First-principles data

- Ru5Rh in C2/m, -2.4% biaxial strain in the (001) plane: r2SCAN (remark: doubtful) strain energy E_s 32.95 meV atom⁻¹
- Mn2CuAu3 in Cmmm, no. 65, +2.4% [001]/[100] shear strain: MACE-MPA-0 (machine-learned potential) (remark: doubtful: it relaxed to a cell whose proportions differ from the given one's by over 8%) strain energy E_s 1.968 meV atom⁻¹, τ 1.609 GPa
- rhombohedral lanthanum aluminate in R-3c, no. 167, +2.4% [1-100]/[11-20] shear strain: CHGNet 0.3.0 (machine-learned potential) strain energy E_s 1.472 meV atom⁻¹, τ 1.913 GPa
- delta′-Ti2N in I41/amd, +2.25% biaxial strain in the (110) plane: PET-OMAD-S (machine-learned potential) strain energy E_s 11.02 meV atom⁻¹, average in-plane normal stress (+ tensile, − compressive) 6.083 GPa